Simulation summary

| crystal | symmetry | case | theory | remark | result |
|---|---|---|---|---|---|
| TlBr | Cmcm | holes | HSE06 + SOC | - | Seebeck coefficient at 900 K and a carrier concentration of 1e+18 cm⁻³ 622 uV/K; Seebeck coefficient at 900 K and a carrier concentration of 1e+19 cm⁻³ 425 uV/K; Seebeck coefficient at 900 K and a carrier concentration of 1e+20 cm⁻³ 240 uV/K; Seebeck coefficient at 900 K and a carrier concentration of 1e+21 cm⁻³ 115 uV/K |
| monoclinic Bi₂(SeO₃)₃ | P2₁/c | holes | HSE06 | The holes are so heavy that they may hop rather than move in bands, which the calculation assumes | Seebeck coefficient at 900 K and a carrier concentration of 1e+18 cm⁻³ 786 uV/K; Seebeck coefficient at 900 K and a carrier concentration of 1e+19 cm⁻³ 588 uV/K; Seebeck coefficient at 900 K and a carrier concentration of 1e+20 cm⁻³ 390 uV/K; Seebeck coefficient at 900 K and a carrier concentration of 1e+21 cm⁻³ 193 uV/K |
| rhombohedral palladium platinum selenide PdPt₃Se₈ | R3̄m | electrons in the conduction band | r²SCAN + SOC | The undoped crystal's own electrons and holes change the coefficient by 10 μV/K or more up to 10²⁰ per cm³ at 300 K, up to 10²⁰ at 600 K and up to 10²⁰ at 900 K, and the second set's often at heavier doping and lower temperature too. Those values hang on the overlap, and on giving electrons and holes the same relaxation time. r2SCAN can close a real gap. HSE06 gives these bands a gap of 0.06 eV | Seebeck coefficient at 900 K and a carrier concentration of 1e+18 cm⁻³ -35 uV/K; Seebeck coefficient at 900 K and a carrier concentration of 1e+19 cm⁻³ -38 uV/K; Seebeck coefficient at 900 K and a carrier concentration of 1e+20 cm⁻³ -58 uV/K; Seebeck coefficient at 900 K and a carrier concentration of 1e+21 cm⁻³ -82 uV/K |
| triclinic magnesium tin fluoride MgSnF₄ | P1̄ | holes | HSE06 + SOC | - | Seebeck coefficient at 900 K and a carrier concentration of 1e+18 cm⁻³ 725 uV/K; Seebeck coefficient at 900 K and a carrier concentration of 1e+19 cm⁻³ 526 uV/K; Seebeck coefficient at 900 K and a carrier concentration of 1e+20 cm⁻³ 328 uV/K; Seebeck coefficient at 900 K and a carrier concentration of 1e+21 cm⁻³ 136 uV/K |
| cubic SrZrO3 | Pm-3m | holes | r²SCAN + SOC | - | Seebeck coefficient at 900 K and a carrier concentration of 1e+18 cm⁻³ 855 uV/K; Seebeck coefficient at 900 K and a carrier concentration of 1e+19 cm⁻³ 657 uV/K; Seebeck coefficient at 900 K and a carrier concentration of 1e+20 cm⁻³ 459 uV/K; Seebeck coefficient at 900 K and a carrier concentration of 1e+21 cm⁻³ 263 uV/K |
| tetragonal copper niobium oxide Cu₃NbO₄ | I4̄2m | electrons in the conduction band | HSE06 + SOC | - | Seebeck coefficient at 900 K and a carrier concentration of 1e+18 cm⁻³ -550 uV/K; Seebeck coefficient at 900 K and a carrier concentration of 1e+19 cm⁻³ -354 uV/K; Seebeck coefficient at 900 K and a carrier concentration of 1e+20 cm⁻³ -169 uV/K |
| monoclinic CaSn(AsO₄)₂ | C2/m | holes | HSE06 + SOC | - | Seebeck coefficient at 900 K and a carrier concentration of 1e+18 cm⁻³ 787 uV/K; Seebeck coefficient at 900 K and a carrier concentration of 1e+19 cm⁻³ 588 uV/K; Seebeck coefficient at 900 K and a carrier concentration of 1e+20 cm⁻³ 390 uV/K; Seebeck coefficient at 900 K and a carrier concentration of 1e+21 cm⁻³ 192 uV/K |
| monoclinic gallium aluminum nitride GaAl₂N₃ | Cc | holes | HSE06 + SOC | - | Seebeck coefficient at 900 K and a carrier concentration of 1e+18 cm⁻³ 822 uV/K; Seebeck coefficient at 900 K and a carrier concentration of 1e+19 cm⁻³ 624 uV/K; Seebeck coefficient at 900 K and a carrier concentration of 1e+20 cm⁻³ 426 uV/K; Seebeck coefficient at 900 K and a carrier concentration of 1e+21 cm⁻³ 230 uV/K |
| matlockite-type PbIF | - | electrons in the conduction band | r²SCAN + SOC | - | Seebeck coefficient at 900 K and a carrier concentration of 1e+18 cm⁻³ -549 uV/K; Seebeck coefficient at 900 K and a carrier concentration of 1e+19 cm⁻³ -353 uV/K; Seebeck coefficient at 900 K and a carrier concentration of 1e+20 cm⁻³ -179 uV/K; Seebeck coefficient at 900 K and a carrier concentration of 1e+21 cm⁻³ -99 uV/K |
| monoclinic In₂Si₂O₇ | C2/m | electrons in the conduction band | r²SCAN + SOC | - | Seebeck coefficient at 900 K and a carrier concentration of 1e+18 cm⁻³ -514 uV/K; Seebeck coefficient at 900 K and a carrier concentration of 1e+19 cm⁻³ -318 uV/K; Seebeck coefficient at 900 K and a carrier concentration of 1e+20 cm⁻³ -140 uV/K |
| monoclinic YAg(CO₃)₂ | C2/c | holes | r²SCAN + SOC | The holes are so heavy that they may hop rather than move in bands, which the calculation assumes | Seebeck coefficient at 900 K and a carrier concentration of 1e+18 cm⁻³ 844 uV/K; Seebeck coefficient at 900 K and a carrier concentration of 1e+19 cm⁻³ 646 uV/K; Seebeck coefficient at 900 K and a carrier concentration of 1e+20 cm⁻³ 447 uV/K; Seebeck coefficient at 900 K and a carrier concentration of 1e+21 cm⁻³ 245 uV/K |
| cubic ordered Ga₀.₈₇₅Al₀.₁₂₅P | F4̄3m | holes | r²SCAN + SOC | - | Seebeck coefficient at 900 K and a carrier concentration of 1e+18 cm⁻³ 685 uV/K; Seebeck coefficient at 900 K and a carrier concentration of 1e+19 cm⁻³ 487 uV/K; Seebeck coefficient at 900 K and a carrier concentration of 1e+20 cm⁻³ 292 uV/K; Seebeck coefficient at 900 K and a carrier concentration of 1e+21 cm⁻³ 117 uV/K |